Relaxed structures from a DFT study of Mg on Si's site at the Si core of the basal 90° Shockley partial in SiC (P63mc)

They can include metastable forms and reference structures, such as a clean host or a free molecule. Learned potentials proposed many of the starting structures, and made any amorphous part.

The defect in the dipole's cell (C448MgSi447, charge -2), relaxed in r2SCAN:
896
Lattice="19.5527 -20.1928 -1.5565 17.7566 20.1928 1.5522 0 0 12.3107" pbc="T T T"
Si 8.973 -2.388 -0.185
C 8.887 -5.507 -0.063
C 26.397 -2.772 -0.069
C 17.591 -17.962 -0.014
Si 19.376 -17.342 -0.009
C 19.461 -15.448 -0.011
Si 15.947 -14.789 -0.011
Si 21.247 -14.824 -0.012
C 15.975 -12.899 -0.011
C 21.285 -12.923 -0.014
Si 14.207 -12.275 -0.012
Si 19.513 -12.288 -0.013
Si 24.854 -12.306 -0.021
C 14.203 -10.401 -0.013
C 19.518 -10.398 -0.012
C 24.863 -10.399 -0.015
Si 12.427 -9.793 -0.014
Si 17.74 -9.766 -0.012
Si 23.079 -9.758 -0.013
Si 28.43 -9.749 -0.016
C 12.407 -7.918 -0.019
C 17.713 -7.874 -0.011
C 23.062 -7.857 -0.011
C 28.439 -7.828 -0.009
Si 8.88 -7.357 -0.035
Si 14.167 -7.284 -0.013
Si 19.483 -7.243 -0.01
Si 24.845 -7.202 -0.008
Si 30.231 -7.195 -0.02
C 14.123 -5.407 -0.009
C 19.422 -5.355 -0.009
C 24.796 -5.317 -0.006
C 30.264 -5.297 -0.031
Si 10.641 -4.889 -0.02
Si 5.409 -4.815 -0.022
Si 15.868 -4.75 -0.007
Si 21.191 -4.71 -0.01
Si 32.079 -4.675 -0.016
Si 26.578 -4.606 0.008
C 10.65 -3.058 -0.009
C 5.494 -2.928 -0.019
C 15.765 -2.858 0
C 21.066 -2.816 -0.013
C 32.218 -2.776 -0.042
Si 13.984 -2.255 0.002
Si 3.793 -2.24 0.01
Si 19.258 -2.202 -0.006
Si 24.627 -2.159 -0.015
Si 30.41 -2.115 -0.01
C 13.78 -0.367 0.027
C 19.048 -0.315 -0.003
C 36.024 -0.302 -0.007
C 4.061 -0.347 0.071
Si 5.935 0.243 0.121
Si 11.989 0.229 0.07
Si 27.215 0.518 0.402
Si 9.405 0.205 1.201
C 8.072 -3.03 1.362
Si 25.098 0.498 1.408
C 8.968 2.095 1.412
C 20.24 -17.98 1.533
C 22.124 -15.466 1.529
C 16.815 -15.428 1.527
Si 18.589 -14.808 1.527
Si 23.923 -14.849 1.521
C 13.328 -12.878 1.529
C 18.626 -12.912 1.526
C 23.955 -12.94 1.52
Si 16.859 -12.28 1.527
Si 22.179 -12.296 1.525
C 11.547 -10.411 1.527
C 16.858 -10.397 1.527
C 22.186 -10.4 1.526
C 27.539 -10.408 1.521
Si 9.771 -9.812 1.524
Si 15.082 -9.777 1.527
Si 20.405 -9.764 1.527
Si 25.76 -9.747 1.524
C 9.762 -7.945 1.511
C 15.057 -7.894 1.525
C 20.38 -7.867 1.529
C 25.757 -7.833 1.528
Si 11.526 -7.328 1.526
Si 16.819 -7.258 1.528
Si 22.158 -7.229 1.528
Si 27.545 -7.152 1.532
C 6.256 -5.459 1.515
C 11.505 -5.466 1.528
C 16.763 -5.373 1.531
C 22.097 -5.34 1.53
C 27.546 -5.239 1.543
Si 8.028 -4.88 1.457
Si 13.237 -4.788 1.529
Si 18.519 -4.728 1.531
Si 23.879 -4.686 1.532
Si 29.41 -4.609 1.528
C 2.895 -2.873 1.541
C 13.162 -2.897 1.541
C 18.399 -2.835 1.533
C 23.747 -2.795 1.534
C 29.68 -2.801 1.522
Si 6.374 -2.36 1.526
Si 11.393 -2.312 1.525
Si 16.604 -2.218 1.541
Si 21.933 -2.187 1.532
Si 33.13 -2.173 1.525
C 21.685 -0.299 1.53
C 33.381 -0.276 1.501
Si 19.894 0.321 1.54
Si 35.17 0.336 1.524
Si 29.956 0.427 1.532
C 14.38 2.177 1.549
C 19.723 2.217 1.542
Si 5.185 2.798 1.543
Si 10.752 2.759 1.514
Si 16.154 2.82 1.545
Si 21.473 2.855 1.541
Si 31.875 2.909 1.544
C 5.252 4.697 1.534
C 10.688 4.661 1.53
C 16.067 4.711 1.542
C 21.396 4.744 1.546
C 31.936 4.796 1.543
Si 7.058 5.311 1.507
Si 12.469 5.319 1.539
Si 17.839 5.353 1.543
Si 28.427 5.454 1.55
C 7.078 7.231 1.526
C 12.443 7.228 1.54
C 17.797 7.249 1.543
C 23.118 7.278 1.548
C 28.426 7.323 1.543
Si 10.654 7.861 1.537
Si 16.013 7.87 1.543
Si 21.342 7.882 1.545
Si 26.65 7.91 1.549
C 10.657 9.774 1.54
C 16.007 9.764 1.543
C 21.328 9.761 1.542
C 26.642 9.774 1.539
Si 14.228 10.406 1.543
Si 19.557 10.393 1.543
Si 24.866 10.378 1.54
C 24.864 12.247 1.535
C 14.252 12.31 1.546
C 19.572 12.285 1.544
Si 16.038 12.932 1.545
Si 21.346 12.896 1.542
C 16.1 14.825 1.548
C 21.391 14.778 1.542
Si 17.893 15.45 1.548
Si 16.265 17.994 1.55
Mg 27.635 -2.141 1.599
C 11.153 -0.421 1.591
C 1.353 -0.317 1.55
C 16.385 -0.332 1.558
Si 3.156 0.302 1.567
Si 14.568 0.284 1.582
C 3.359 2.194 1.55
C 30.121 2.327 1.559
C 24.919 2.367 1.554
Si 26.674 2.977 1.608
C 26.666 4.844 1.575
Si 23.15 5.395 1.552
C 18.017 17.346 1.554
C 28.246 -0.096 1.748
C 6.747 -0.524 1.758
C 8.279 -0.528 2.471
Si 8.808 -2.359 2.905
Si 8.88 -7.344 3.045
C 8.876 -5.482 3.019
Si 10.615 -4.834 3.049
Si 30.439 -2.114 3.041
C 24.395 -0.253 3.008
C 30.851 -0.235 3.021
Si 7.943 2.721 2.971
C 7.956 4.643 3.025
C 17.586 -17.962 3.067
Si 19.372 -17.341 3.07
C 19.458 -15.448 3.067
Si 15.953 -14.782 3.067
Si 21.244 -14.823 3.066
C 15.979 -12.895 3.067
C 21.283 -12.922 3.064
Si 14.209 -12.278 3.069
Si 19.512 -12.288 3.066
Si 24.856 -12.308 3.057
C 14.205 -10.404 3.067
C 19.517 -10.398 3.067
C 24.865 -10.4 3.062
Si 12.43 -9.798 3.065
Si 17.739 -9.768 3.067
Si 23.08 -9.758 3.065
Si 28.43 -9.748 3.061
C 12.414 -7.928 3.059
C 17.712 -7.876 3.068
C 23.063 -7.856 3.067
C 28.439 -7.826 3.07
Si 14.169 -7.285 3.063
Si 19.482 -7.243 3.068
Si 24.847 -7.2 3.065
Si 30.231 -7.194 3.075
C 14.126 -5.408 3.064
C 19.42 -5.356 3.071
C 24.801 -5.314 3.067
C 30.266 -5.295 3.087
Si 5.409 -4.821 3.064
Si 15.868 -4.748 3.07
Si 21.188 -4.711 3.069
Si 32.084 -4.681 3.074
Si 26.585 -4.599 3.092
C 5.499 -2.942 3.072
C 10.573 -2.938 3.055
C 15.762 -2.854 3.077
C 21.059 -2.82 3.071
C 32.231 -2.792 3.097
Si 3.788 -2.249 3.08
Si 13.975 -2.249 3.085
Si 19.255 -2.203 3.073
Si 24.66 -2.157 3.071
C 3.978 -0.351 3.109
C 13.695 -0.366 3.139
C 19.038 -0.317 3.073
C 36.014 -0.3 3.076
Si 5.768 0.24 3.145
Si 0.51 0.321 3.093
Si 17.245 0.309 3.085
Si 22.558 0.346 3.05
Si 32.578 0.363 3.055
C 6.072 2.131 3.066
C 11.661 2.12 3.085
C 17.068 2.203 3.082
C 22.354 2.24 3.082
C 32.728 2.264 3.078
Si 2.492 2.831 3.092
Si 13.453 2.783 3.089
Si 18.826 2.839 3.079
Si 24.078 2.915 3.1
Si 34.494 2.872 3.077
Si 29.287 3.002 3.094
C 13.377 4.681 3.08
C 18.74 4.728 3.081
C 24.031 4.794 3.101
C 29.306 4.86 3.085
Si 9.759 5.283 3.064
Si 15.157 5.336 3.082
Si 20.502 5.368 3.083
Si 25.785 5.438 3.108
Si 31.075 5.438 3.082
C 9.758 7.21 3.074
C 15.122 7.238 3.082
C 20.462 7.259 3.083
C 25.769 7.309 3.092
Si 7.978 7.87 3.068
Si 13.332 7.864 3.081
Si 18.683 7.875 3.082
Si 23.994 7.897 3.086
Si 29.31 7.915 3.083
C 13.332 9.768 3.082
C 18.672 9.763 3.082
C 23.982 9.766 3.08
Si 11.551 10.427 3.08
Si 16.897 10.4 3.082
Si 22.21 10.386 3.081
C 11.568 12.345 3.083
C 16.919 12.297 3.083
C 22.216 12.267 3.08
Si 18.698 12.917 3.083
Si 23.989 12.865 3.073
Si 13.362 12.96 3.083
C 18.757 14.807 3.086
C 13.414 14.857 3.083
Si 20.54 15.426 3.084
Si 15.221 15.472 3.086
C 15.348 17.368 3.088
Si 18.917 17.979 3.094
C 26.407 -2.768 3.233
Si 11.819 0.22 3.186
C 27.536 2.401 3.168
Si 27.899 0.57 3.419
Si 8.34 0.214 4.292
C 8.058 -3.009 4.495
Si 29.981 0.538 4.47
C 8.797 2.082 4.502
C 20.239 -17.978 4.607
C 22.124 -15.465 4.603
C 16.809 -15.433 4.606
Si 18.586 -14.81 4.607
Si 23.922 -14.847 4.596
C 13.323 -12.889 4.607
C 18.624 -12.914 4.606
C 23.954 -12.938 4.596
Si 16.857 -12.282 4.607
Si 22.179 -12.295 4.602
C 11.548 -10.411 4.604
C 16.857 -10.398 4.607
C 22.188 -10.397 4.605
C 27.538 -10.408 4.597
Si 9.771 -9.812 4.599
Si 15.082 -9.776 4.605
Si 20.406 -9.762 4.605
Si 25.759 -9.747 4.602
C 9.762 -7.947 4.584
C 15.056 -7.892 4.604
C 20.384 -7.864 4.607
C 25.756 -7.832 4.606
Si 11.525 -7.326 4.589
Si 16.818 -7.257 4.606
Si 22.163 -7.224 4.605
Si 27.543 -7.168 4.611
C 6.257 -5.465 4.596
C 11.503 -5.46 4.582
C 16.761 -5.373 4.609
C 22.107 -5.332 4.609
C 27.533 -5.253 4.627
Si 8.019 -4.871 4.556
Si 13.243 -4.8 4.603
Si 18.517 -4.728 4.61
Si 23.888 -4.666 4.603
Si 29.333 -4.596 4.598
C 2.898 -2.867 4.621
C 13.176 -2.919 4.612
C 18.397 -2.835 4.613
C 23.743 -2.77 4.619
C 29.339 -2.632 4.59
Si 11.412 -2.365 4.625
Si 6.378 -2.3 4.608
Si 16.604 -2.219 4.616
Si 21.925 -2.18 4.612
Si 33.148 -2.172 4.612
C 1.369 -0.317 4.641
C 16.399 -0.332 4.623
C 21.68 -0.296 4.583
C 33.382 -0.277 4.612
Si 14.593 0.286 4.64
Si 19.889 0.323 4.602
Si 35.169 0.338 4.62
Si 25.126 0.378 4.594
C 3.374 2.188 4.634
C 14.396 2.18 4.623
C 19.717 2.218 4.617
C 24.96 2.284 4.634
C 30.153 2.397 4.625
Si 10.683 2.687 4.598
Si 5.205 2.783 4.627
Si 16.161 2.823 4.621
Si 21.465 2.857 4.617
Si 31.899 2.936 4.618
C 10.655 4.62 4.609
C 5.259 4.687 4.614
C 16.071 4.713 4.619
C 21.393 4.747 4.622
C 31.947 4.813 4.619
Si 7.065 5.298 4.587
Si 12.452 5.299 4.615
Si 17.841 5.354 4.62
Si 23.143 5.408 4.627
Si 28.427 5.445 4.632
C 7.081 7.223 4.603
C 12.435 7.217 4.617
C 17.799 7.25 4.621
C 23.114 7.286 4.625
C 28.426 7.317 4.625
Si 10.652 7.861 4.613
Si 16.014 7.871 4.62
Si 21.34 7.885 4.622
Si 26.65 7.909 4.628
C 10.657 9.775 4.617
C 16.007 9.765 4.62
C 21.326 9.764 4.62
C 26.642 9.772 4.616
Si 14.228 10.409 4.62
Si 19.556 10.394 4.621
Si 24.867 10.38 4.617
C 14.252 12.313 4.621
C 19.571 12.284 4.622
C 24.865 12.252 4.612
Si 16.038 12.933 4.622
Si 21.345 12.895 4.62
C 16.099 14.826 4.624
C 21.39 14.776 4.621
Si 17.892 15.451 4.626
C 18.015 17.349 4.633
Si 16.262 17.995 4.63
Si 27.326 -2.077 4.652
C 6.596 -0.404 4.687
Si 3.184 0.297 4.666
Si 26.674 2.974 4.68
C 26.661 4.841 4.656
C 11.022 -0.535 4.836
C 26.899 -0.222 4.788
C 9.481 -0.555 5.513
Si 8.973 -2.388 5.97
C 17.587 -17.964 6.142
Si 19.375 -17.343 6.146
C 19.46 -15.449 6.145
Si 15.94 -14.797 6.144
Si 21.246 -14.824 6.144
C 15.971 -12.905 6.144
C 21.284 -12.922 6.142
Si 14.205 -12.277 6.144
Si 19.512 -12.288 6.143
Si 24.854 -12.306 6.134
C 14.202 -10.402 6.143
C 19.518 -10.397 6.144
C 24.864 -10.398 6.14
Si 12.427 -9.793 6.142
Si 17.74 -9.766 6.144
Si 23.083 -9.753 6.142
Si 28.432 -9.754 6.138
C 12.407 -7.918 6.136
C 17.713 -7.875 6.145
C 23.071 -7.845 6.145
C 28.442 -7.833 6.145
Si 8.88 -7.357 6.12
Si 14.166 -7.284 6.143
Si 19.484 -7.242 6.145
Si 24.857 -7.19 6.143
Si 30.233 -7.197 6.136
C 8.887 -5.507 6.092
C 14.122 -5.407 6.146
C 19.423 -5.354 6.148
C 24.822 -5.282 6.149
C 30.262 -5.286 6.132
Si 10.641 -4.889 6.136
Si 5.409 -4.815 6.133
Si 15.867 -4.75 6.148
Si 21.19 -4.708 6.146
Si 32.08 -4.684 6.141
C 10.65 -3.057 6.146
C 5.495 -2.928 6.136
C 32.172 -2.781 6.137
Si 30.368 -2.109 6.112
C 24.231 -0.261 6.102
C 30.655 -0.215 6.082
Si 22.491 0.343 6.128
Si 32.502 0.368 6.125
C 11.688 2.121 6.141
Si 7.954 2.725 6.09
C 7.96 4.646 6.125
Si 9.76 5.287 6.143
Si 7.978 7.869 6.145
Si 26.619 -4.604 6.179
C 15.763 -2.858 6.155
C 21.056 -2.814 6.151
Si 13.983 -2.255 6.157
Si 3.795 -2.24 6.165
Si 19.251 -2.201 6.153
Si 24.631 -2.122 6.163
C 13.78 -0.367 6.182
C 4.061 -0.347 6.226
C 19.046 -0.314 6.154
C 36.025 -0.303 6.152
Si 11.989 0.229 6.225
Si 0.506 0.322 6.168
Si 17.238 0.309 6.166
C 6.103 2.14 6.183
C 17.065 2.203 6.163
C 22.345 2.243 6.153
C 32.707 2.259 6.157
C 27.518 2.356 6.231
Si 2.489 2.834 6.167
Si 13.464 2.795 6.152
Si 18.826 2.837 6.159
Si 24.07 2.925 6.155
Si 29.273 2.942 6.175
Si 34.486 2.866 6.159
C 13.381 4.688 6.155
C 18.74 4.727 6.16
C 24.027 4.799 6.161
C 29.295 4.821 6.17
Si 15.16 5.339 6.156
Si 20.502 5.367 6.161
Si 25.783 5.439 6.184
Si 31.065 5.422 6.16
C 9.759 7.212 6.151
C 15.124 7.24 6.158
C 20.462 7.258 6.161
C 25.767 7.31 6.17
Si 13.334 7.863 6.155
Si 18.683 7.875 6.16
Si 23.993 7.898 6.164
Si 29.31 7.916 6.16
C 13.334 9.765 6.157
C 18.672 9.763 6.16
C 23.982 9.767 6.157
Si 11.554 10.42 6.157
Si 16.897 10.399 6.16
Si 22.21 10.386 6.159
C 11.575 12.331 6.162
C 16.919 12.297 6.161
C 22.216 12.267 6.157
Si 18.699 12.918 6.161
Si 23.989 12.862 6.152
Si 13.367 12.954 6.163
C 13.423 14.849 6.167
C 18.757 14.808 6.163
Si 20.54 15.428 6.163
Si 15.226 15.469 6.166
C 15.358 17.365 6.176
Si 18.919 17.979 6.175
C 26.563 -2.672 6.264
Si 5.935 0.243 6.277
Si 27.176 0.531 6.516
Si 9.405 0.205 7.356
C 8.072 -3.03 7.518
Si 8.028 -4.88 7.612
Si 25.084 0.525 7.56
C 8.968 2.095 7.567
C 20.24 -17.98 7.688
C 22.124 -15.467 7.683
C 16.811 -15.431 7.682
Si 18.587 -14.809 7.682
Si 23.923 -14.849 7.676
C 13.326 -12.882 7.684
C 18.624 -12.913 7.682
C 23.955 -12.939 7.675
Si 16.856 -12.283 7.682
Si 22.179 -12.294 7.68
C 11.547 -10.412 7.682
C 16.857 -10.399 7.682
C 22.189 -10.395 7.681
C 27.539 -10.409 7.676
Si 9.771 -9.811 7.679
Si 15.082 -9.778 7.682
Si 20.407 -9.761 7.682
Si 25.759 -9.748 7.679
C 9.762 -7.945 7.666
C 15.057 -7.894 7.68
C 20.385 -7.863 7.684
C 25.759 -7.83 7.683
Si 11.526 -7.328 7.681
Si 16.818 -7.258 7.683
Si 22.164 -7.223 7.684
Si 27.548 -7.179 7.687
C 6.256 -5.459 7.67
C 11.504 -5.466 7.684
C 16.761 -5.373 7.686
C 22.108 -5.332 7.685
C 27.553 -5.266 7.698
Si 13.236 -4.788 7.684
Si 18.516 -4.728 7.686
Si 23.887 -4.672 7.687
Si 29.383 -4.65 7.685
C 2.898 -2.873 7.696
C 13.162 -2.897 7.696
C 18.392 -2.835 7.689
C 23.758 -2.781 7.689
C 29.457 -2.755 7.685
Si 6.374 -2.36 7.681
Si 11.393 -2.312 7.681
Si 16.599 -2.218 7.696
Si 21.927 -2.18 7.687
Si 33.118 -2.174 7.681
C 11.153 -0.421 7.747
C 1.356 -0.317 7.706
C 16.384 -0.332 7.714
C 21.686 -0.295 7.686
C 33.372 -0.279 7.657
Si 3.158 0.302 7.722
Si 14.567 0.284 7.738
Si 19.892 0.324 7.696
Si 35.168 0.335 7.68
Si 29.931 0.389 7.681
C 3.36 2.194 7.706
C 14.38 2.178 7.705
C 19.723 2.218 7.698
C 30.089 2.289 7.715
C 24.913 2.382 7.709
Si 5.186 2.798 7.699
Si 10.752 2.759 7.67
Si 16.153 2.82 7.701
Si 21.472 2.858 7.696
Si 31.861 2.891 7.7
C 5.252 4.697 7.69
C 10.688 4.66 7.685
C 16.067 4.711 7.698
C 21.395 4.746 7.701
C 26.665 4.844 7.731
C 31.924 4.781 7.699
Si 7.058 5.311 7.663
Si 12.47 5.318 7.694
Si 17.839 5.353 7.698
Si 23.148 5.397 7.708
Si 28.427 5.453 7.705
C 7.078 7.231 7.681
C 12.444 7.227 7.695
C 17.798 7.249 7.699
C 23.117 7.279 7.703
C 28.425 7.321 7.699
Si 10.654 7.859 7.692
Si 16.013 7.87 7.698
Si 21.342 7.882 7.7
Si 26.65 7.911 7.705
C 10.658 9.772 7.696
C 16.007 9.764 7.698
C 21.328 9.762 7.698
C 26.642 9.775 7.694
Si 14.228 10.405 7.698
Si 19.557 10.393 7.698
Si 24.866 10.378 7.695
C 24.864 12.248 7.69
C 14.253 12.309 7.7
C 19.572 12.284 7.699
Si 16.04 12.931 7.701
Si 21.346 12.896 7.697
C 16.101 14.823 7.704
C 21.391 14.778 7.697
Si 17.894 15.449 7.704
C 18.018 17.345 7.712
Si 16.267 17.994 7.709
Si 27.654 -2.09 7.758
Si 26.668 2.981 7.762
C 6.748 -0.524 7.913
C 28.162 -0.235 7.891
C 8.279 -0.528 8.627
Si 8.808 -2.359 9.061
Si 7.943 2.721 9.126
C 17.586 -17.962 9.22
Si 19.372 -17.341 9.224
C 19.458 -15.448 9.221
Si 15.952 -14.783 9.223
Si 21.244 -14.822 9.22
C 15.978 -12.896 9.222
C 21.283 -12.922 9.218
Si 14.208 -12.279 9.223
Si 19.512 -12.288 9.22
Si 24.856 -12.308 9.212
C 14.205 -10.404 9.222
C 19.517 -10.397 9.221
C 24.865 -10.4 9.217
Si 12.43 -9.798 9.22
Si 17.739 -9.767 9.221
Si 23.083 -9.754 9.22
Si 28.432 -9.754 9.218
C 12.414 -7.928 9.215
C 17.712 -7.876 9.222
C 23.071 -7.846 9.222
C 28.441 -7.833 9.226
Si 8.88 -7.344 9.201
Si 14.168 -7.286 9.218
Si 19.483 -7.243 9.223
Si 24.857 -7.193 9.224
Si 30.233 -7.198 9.229
C 8.876 -5.482 9.175
C 14.125 -5.408 9.219
C 19.421 -5.355 9.224
C 24.824 -5.288 9.223
C 30.264 -5.288 9.236
Si 5.41 -4.821 9.22
Si 10.615 -4.834 9.204
Si 15.867 -4.748 9.225
Si 21.188 -4.71 9.224
Si 32.087 -4.693 9.229
Si 26.621 -4.611 9.23
C 5.5 -2.943 9.228
C 10.573 -2.938 9.211
C 15.76 -2.854 9.233
C 21.052 -2.819 9.219
C 32.192 -2.8 9.231
C 26.569 -2.681 9.209
Si 3.79 -2.249 9.235
Si 13.974 -2.249 9.24
Si 19.25 -2.203 9.226
Si 24.672 -2.127 9.2
Si 30.406 -2.116 9.234
C 19.037 -0.317 9.228
C 36.015 -0.301 9.229
C 24.407 -0.239 9.16
C 30.828 -0.249 9.172
Si 0.511 0.32 9.247
Si 17.244 0.309 9.241
Si 22.557 0.351 9.207
Si 32.569 0.358 9.209
C 6.072 2.131 9.222
C 11.661 2.12 9.241
C 17.068 2.203 9.237
C 22.354 2.243 9.237
C 32.717 2.257 9.232
Si 2.492 2.83 9.247
Si 13.452 2.783 9.244
Si 18.826 2.839 9.235
Si 34.489 2.869 9.232
C 7.956 4.643 9.18
C 13.377 4.681 9.235
C 18.74 4.728 9.237
C 29.302 4.85 9.239
Si 9.76 5.283 9.219
Si 15.157 5.335 9.237
Si 20.502 5.368 9.239
Si 31.071 5.433 9.238
C 9.758 7.209 9.229
C 15.122 7.238 9.237
C 20.462 7.259 9.239
C 25.768 7.31 9.247
Si 7.978 7.868 9.223
Si 13.333 7.863 9.236
Si 18.683 7.875 9.237
Si 23.993 7.897 9.242
Si 29.309 7.915 9.238
C 13.332 9.767 9.237
C 18.672 9.763 9.237
C 23.982 9.767 9.235
Si 11.552 10.424 9.235
Si 16.898 10.399 9.237
Si 22.21 10.386 9.236
C 11.57 12.344 9.238
C 16.921 12.296 9.239
C 22.216 12.267 9.235
Si 18.699 12.916 9.239
Si 23.989 12.864 9.229
Si 13.365 12.955 9.238
C 18.758 14.805 9.241
C 13.416 14.852 9.239
Si 20.541 15.425 9.239
Si 15.223 15.469 9.241
C 15.338 17.367 9.243
Si 18.921 17.978 9.249
C 3.979 -0.351 9.265
C 13.694 -0.366 9.295
Si 5.769 0.24 9.301
Si 11.819 0.22 9.342
C 27.532 2.374 9.308
Si 24.076 2.92 9.26
Si 29.28 2.992 9.252
C 24.03 4.797 9.257
Si 25.784 5.439 9.264
Si 27.882 0.553 9.609
Si 8.34 0.214 10.448
Si 29.982 0.534 10.64
C 9.762 -7.947 10.739
Si 11.525 -7.326 10.744
C 11.503 -5.46 10.737
Si 8.019 -4.871 10.711
C 8.058 -3.009 10.651
C 23.749 -2.773 10.732
Si 21.929 -2.182 10.748
C 21.683 -0.297 10.735
C 8.797 2.082 10.657
Si 7.065 5.298 10.742
C 20.239 -17.978 10.762
C 22.124 -15.464 10.758
C 16.812 -15.431 10.761
Si 18.588 -14.809 10.761
Si 23.922 -14.848 10.751
C 13.324 -12.886 10.762
C 18.625 -12.913 10.76
C 23.954 -12.939 10.751
Si 16.858 -12.28 10.761
Si 22.179 -12.295 10.756
C 11.548 -10.411 10.759
C 16.858 -10.397 10.761
C 22.187 -10.398 10.757
C 27.538 -10.409 10.754
Si 9.771 -9.813 10.754
Si 15.082 -9.776 10.76
Si 20.406 -9.762 10.76
Si 25.759 -9.748 10.757
C 15.056 -7.892 10.759
C 20.383 -7.864 10.761
C 25.756 -7.833 10.761
Si 16.818 -7.257 10.761
Si 22.162 -7.225 10.762
Si 27.543 -7.17 10.765
C 6.257 -5.465 10.752
C 16.762 -5.373 10.763
C 22.106 -5.333 10.76
C 27.531 -5.256 10.772
Si 13.243 -4.8 10.758
Si 18.518 -4.728 10.764
Si 23.887 -4.67 10.762
Si 29.334 -4.598 10.77
C 2.898 -2.867 10.775
C 13.176 -2.919 10.768
C 18.398 -2.836 10.767
C 29.342 -2.634 10.77
Si 11.412 -2.365 10.781
Si 6.378 -2.3 10.764
Si 16.604 -2.219 10.772
Si 33.151 -2.173 10.756
Si 27.326 -2.085 10.84
C 6.596 -0.404 10.842
C 1.369 -0.318 10.795
C 16.399 -0.332 10.779
C 33.381 -0.278 10.758
Si 3.184 0.297 10.821
Si 14.593 0.286 10.795
Si 19.891 0.323 10.757
Si 35.168 0.337 10.77
Si 25.129 0.375 10.765
C 3.374 2.188 10.789
C 14.396 2.18 10.778
C 19.718 2.217 10.772
C 24.96 2.282 10.789
C 30.148 2.393 10.779
Si 10.683 2.687 10.753
Si 5.205 2.783 10.782
Si 16.161 2.823 10.776
Si 21.466 2.856 10.775
Si 31.896 2.934 10.776
Si 26.674 2.967 10.836
C 10.655 4.62 10.765
C 5.259 4.687 10.77
C 16.071 4.713 10.775
C 21.393 4.746 10.778
C 26.663 4.835 10.803
C 31.945 4.811 10.775
Si 12.453 5.298 10.771
Si 17.841 5.354 10.776
Si 23.144 5.407 10.785
Si 28.427 5.444 10.788
C 7.081 7.223 10.759
C 12.436 7.216 10.772
C 17.799 7.249 10.776
C 23.114 7.285 10.781
C 28.426 7.316 10.779
Si 10.652 7.859 10.769
Si 16.014 7.87 10.775
Si 21.34 7.884 10.778
Si 26.65 7.908 10.783
C 10.658 9.772 10.772
C 16.007 9.764 10.776
C 21.327 9.763 10.776
C 26.642 9.772 10.772
Si 14.229 10.407 10.775
Si 19.556 10.394 10.776
Si 24.867 10.38 10.773
C 14.253 12.311 10.776
C 19.572 12.284 10.777
C 24.865 12.252 10.767
Si 16.04 12.931 10.777
Si 21.345 12.895 10.775
C 16.101 14.824 10.778
C 21.391 14.776 10.776
Si 17.894 15.45 10.78
C 18.018 17.348 10.784
Si 16.265 17.994 10.781
C 11.022 -0.535 10.991
C 26.898 -0.232 10.961
C 9.481 -0.555 11.668
C 30.676 -0.206 12.238
Si 7.954 2.725 12.245
C 24.232 -0.277 12.257
Si 0.506 0.322 12.322
Si 17.239 0.308 12.321
Si 22.497 0.337 12.286
Si 32.507 0.37 12.279
C 6.103 2.14 12.338
C 11.688 2.121 12.296
C 17.065 2.202 12.318
C 22.347 2.239 12.309
C 32.715 2.263 12.31
Si 2.489 2.834 12.321
Si 13.465 2.795 12.308
Si 18.826 2.836 12.315
Si 24.074 2.918 12.316
Si 29.273 2.946 12.337
Si 34.489 2.868 12.313
C 7.96 4.646 12.28
C 13.381 4.688 12.311
C 18.74 4.726 12.315
C 24.029 4.795 12.317
C 29.297 4.826 12.324
Si 9.76 5.287 12.299
Si 15.16 5.339 12.312
Si 20.503 5.366 12.317
Si 25.785 5.434 12.338
Si 31.066 5.425 12.316
C 9.759 7.212 12.306
C 15.124 7.239 12.313
C 20.462 7.258 12.317
C 25.768 7.306 12.323
Si 7.978 7.869 12.301
Si 13.334 7.862 12.311
Si 18.683 7.875 12.316
Si 23.994 7.896 12.319
Si 29.31 7.916 12.316
C 13.334 9.765 12.312
C 18.672 9.763 12.315
C 23.982 9.766 12.313
Si 11.554 10.42 12.312
Si 16.897 10.399 12.315
Si 22.21 10.385 12.314
C 11.576 12.33 12.315
C 16.919 12.297 12.317
C 22.216 12.266 12.313
Si 18.699 12.917 12.316
Si 23.989 12.862 12.308
Si 13.367 12.954 12.317
C 13.424 14.848 12.319
C 18.757 14.808 12.318
Si 20.54 15.428 12.318
Si 15.227 15.468 12.318
C 15.36 17.365 12.315
Si 18.919 17.979 12.329
C 27.517 2.36 12.378
